Simulation summary

According to DFT (PBEsol), Zr-doped CaTiO3 perovskite (2 Zr replacing Ti per 8 f.u.) (stress-free P1 structure, one SQS configuration, axes of the pseudocubic cell with a ≤ b ≤ c) (remark: not checked against measurements; functionals give different space groups) has an a-axis length of 3.849 Å, a cell parameter along the b axis of 3.858 Å, a unit cell parameter c of 3.865 Å, a cell volume per formula unit of 57.37 Å³, an average inter-octahedral bond angle at the shared anions of 150.9 degrees and a maximum deviation from 90° of the angles between lattice vectors of 1.4 degrees.

According to r2SCAN ΔSCF on r2SCAN+rVV10 geometries, a Cl atom (in Cl3Hf; bonded to Hf, and to Hf of the surface; Cl-Hf 2.50 Å, Cl-surface Hf 2.69 Å) of the adsorbed product of the step O-H* + HfCl4 → O-HfCl3* + HCl on hydroxylated (-111) surface of monoclinic HfO2 with 2.3 terminal and 2.3 bridging OH groups per nm² (areal coverage of 0.76 per square nanometer) (remark: not checked against measurements; the product may have lower forms) has a ΔEB(Cl 2p3/2) relative to Hf-bonded Cl in HfCl4 gas of -2.20 eV, an initial-state term of ΔEB(Cl 2p3/2) relative to Cl attached to Hf in HfCl4 gas of -0.95 eV and a final-state effect on the Cl 2p3/2 core-electron binding energy shift from Cl bonded to Hf in gaseous HfCl4 of -1.25 eV.

At the RPBE on rescaled PBEsol geometries level, gold as a solute on the (111) face of Ni (nickel) (Fm-3m, cubic) (Au adsorbed against a close-packed step (type B, triangular microfacet), adatom spacing 7.3 Å along the step, unreconstructed vicinal (332) with 11.3 Å terraces) shows an Au site moment, m(Au) of 0.0 μB.

At the r2SCAN meta-GGA level, an O atom (bonded to 2 In and 1 Ga at 1.86 to 2.19 Å) in amorphous In-Ga-Zn-O (In:Ga:Zn = 2:2:1) (quenched structure 8, no defects) (remark: such values missed their lab check; a learned potential made the glass; the sign means little, as η is near 1) shows a ¹⁷O C_Q of -4.13 MHz and an electric field gradient asymmetry parameter of 0.90.

At the LAK on r2SCAN geometries level, an O atom (bonded to 2 In and 1 Ga; 3.68 Å from the defect) at interstitial H (charge -1; as a hydroxyl; nearest metals In at 2.6 Å, In at 2.6 Å, In at 2.6 Å, In at 2.8 Å and In at 3.1 Å) in indium gallium oxide (amorphous, 3 In per 1 Ga) (remark: such values missed their lab check; a learned potential made the glass; it may ionize in a larger cell; metals trap two of the electrons, and in HSE06 such forms are almost never as stable as charge +1; includes a lasting rearrangement of the glass) shows a ¹⁷O C_Q of 4.42 MHz.

According to PBEsol on rescaled r2SCAN geometries, C at a vacancy trap on the Al sublattice of TiAl (titanium aluminide) (P4/mmm, tetragonal) (C coordination: 4 Ti + 1 Al) (remark: not checked against measurements; run without spin, though r2SCAN would give the crystal moments) has an interstitial C–vacancy binding energy without zero-point correction (positive = attractive) of 0.11 eV and a C–vacancy binding energy (relative to interstitial C, positive for attraction, with r2SCAN ZPE correction) of 0.11 eV.

According to rev-vdW-DF2//r2SCAN+rVV10, the reaction O(surface) + F2(g) → 2 F(surface) + 1/2 O2(g) on initially clean a-Al2O3 after O → 2 F exchange at 2.7 O sites per nm² (1.11 nm² surface cell) (remark: not checked against measurements; a rebuilt layer, which a real surface needn't reach; one patch of a glass that a learned potential made; the slab may be too thin) has an average reaction energy from zero to this coverage of -5.36 eV.

At the r2SCAN meta-GGA level, an O atom (bonded to 1 In, 1 Ga and 1 Zn; 3.20 Å from the defect) at interstitial H (charge -1; as a hydroxyl; nearest metals Zn at 2.4 Å, Ga at 2.4 Å, Zn at 2.7 Å, In at 3.1 Å and In at 3.3 Å) in amorphous InGaZnO4 (a-InGaZnO4) (remark: not checked against measurements; a learned potential made the glass; metals trap two of the electrons, and in HSE06 such forms are almost never as stable as charge +1; includes a lasting rearrangement of the glass; without the cell's charged background, about 0.2 eV higher per unit of positive charge; with the core hole its sign may differ) shows an O 1s binding energy shift without final-state effects, relative to the O average in the defect-free film of -0.29 eV and an initial-state ΔBE(O 1s) vs. the same atom without the defect of -0.29 eV.

At the HSE06-D3(BJ)//r2SCAN+rVV10 with a ωB97M-V cluster correction level, the reaction GeH3SiH3(g) → GeH3* + SiH3* (dissociative adsorption) at two bonded surface atoms (bare Si and bare Si) on otherwise H-terminated Si(110) (1.25 nm² supercell) (remark: r2SCAN+rVV10 missed its lab check on barriers; a lower path may exist) shows an activation energy from the adsorbed state of 0.94 eV, an energy of the transition state with respect to the infinitely separated reactants of 0.32 eV, an energy barrier in the reverse direction of 2.99 eV and an effective barrier (largest climb from any state to a later one along the reaction path) of 0.94 eV.

At the ωB97M-V//r2SCAN+rVV10 level, the etch reaction ZrF4(s) + 2 H(Me2amd)(g) → ZrF2(Me2amd)2(g) + 2 HF(g) (Me2amd = N,N'-dimethylacetamidinate) of bulk ZrF4 crystal (C2/c) (remark: only r2SCAN+rVV10 has a lab check's verdict) shows an overall ΔE per removed atom of 3.36 eV.

At the B2GP-PLYP-D3(BJ)//ωB97X-D3(BJ) level, the gas-phase dissociative electron attachment e⁻ + TaCl4(SMe) → TaCl4 + SMe⁻ (remark: not checked against measurements) shows a thermodynamic threshold energy at 0 K of 1.21 eV.

According to HSE06 hybrid DFT, a vacancy–H defect pair (V_C–H_i) in 4H-silicon carbide (lowest-energy structure taken separately for each charge) (remark: it may have changed its form; not checked against measurements) has a thermodynamic transition level ε(+3/+1) relative to the valence band maximum under -2% biaxial strain in the (001) plane of 0.525 eV and a thermodynamic transition level ε(+3/+1) relative to the valence band maximum under +2% biaxial strain in the (001) plane of 0.799 eV.

At the PBEsol on HSE06 geometries level, an O vacancy (charge 0; 2.7 Å into the amorphous SiO2 from the SiO2/HfO2 interface nearest the channel's upper face; nearest its centre are Si at 1.3 Å, Si at 1.4 Å and O at 2.2 Å) in a stack of HfO2/SiO2 on Si(001) (remark: atoms' shifts narrowly missed their lab check; one small model of the interface) shows a defect-induced O 1s core-level binding energy shift (initial-state approximation, single atom at 2.7 Å from the defect centre, higher-valued of 2 groups there) of 0.04 eV, an initial-state O 1s binding energy shift due to the defect, for a single atom 3.6 Å from the defect centre of 0.00 eV, an initial-state Si 2p binding energy shift due to the defect, for a single atom 3.7 Å from the defect centre of -0.03 eV, an initial-state Si 2p BE shift due to the defect for the atom with the lower of 2 distinct values 3.8 Å from its center of -0.04 eV, a defect-induced Si 2p core-level binding energy shift (initial-state approximation, single atom at 3.8 Å from the defect centre, higher-valued of 2 groups there) of 0.14 eV and an initial-state Hf 4f binding energy shift due to the defect, for a single atom 3.8 Å from the defect centre of 0.04 eV.

According to HSE06 on r2SCAN+rVV10 geometries, a substrate-free Hf0.5Zr0.5O2 film with a thickness of 8 cation layers, cut parallel to the (011) plane of the polar Pca21 crystal (polar axis c, Hf and Zr in alternate planes, with 1 × (3 O replaced by 2 N) on each face per 37 Å² cell) (remark: this method missed its lab check; the k-mesh can miss a band edge) has an IE from the bulk valence band edge (P⁺ face) of 7.09 eV and an ionization energy (IE) from the bulk VBM at the face with negative polarization charge of 7.72 eV.

According to r2SCAN-D4//ωB97X-D3(BJ), the F⁻ + CrOF3⁺ ion-pair channel of gas-phase CrOF4 under electron impact (remark: not checked against measurements) has a thermodynamic threshold energy at 0 K of 9.88 eV.

According to DFT (PBEsol), a palladium adatom on platinum (110) has an adatom–Pt bond length (shortest) at the most stable site of 2.64 Å, a vertical adatom height in the most favourable adsorption site, referenced to the clean surface's outermost atom of 1.28 Å, a q_Bader at the most stable adsorption site of 0.08 e and an abs(ms) of the adatom from Hirshfeld partitioning, lowest-energy adsorption site of 0.00 μB.